Computed values

tetragonal strontium ruthenium silicide SrRuSi$_{3}$(100) slab [I4mm, no. 107], slab thickness = 4.2 Å by PBEsol+DMFT => computed bandgap 0.00 eV